Computed values

DD-r2SCAN gives P on Se's site in zinc-blende ZnSe (F-43m) (net spin 1 μB at charge 0 and 0 μB at charge -1) (remark: such values missed their lab check) an effective phonon energy at charge 0, 0/-1 configuration coordinate of 15 meV, a ΔE_rel at q = -1, initial geometry q = 0 of 0.43 eV, a S (q = -1, from the q = 0 geometry) of 18, an effective phonon energy at charge -1, 0/-1 configuration coordinate of 24 meV and a FWHM at 0 K of the luminescence from electron capture by a centre of charge 0 of 0.25 eV. HSE06 hybrid DFT predicts that an Al-for-Ga substitution neighboring an interstitial F atom in InGaZnO4 (IGZO) (P2/m) (ordered cation arrangement, net magnetization 2 μB (q = +1), 1 μB (q = 0)) (remark: the same atoms are lower as another defect; such values missed their lab check) has an effective phonon energy at charge +1, +1/0 configuration coordinate of 23 meV, a ΔE_rel at q = 0, initial geometry q = +1 of 1.40 eV, a S (q = 0, from the q = +1 geometry) of 44 and an effective phonon energy at charge 0, +1/0 configuration coordinate of 28 meV.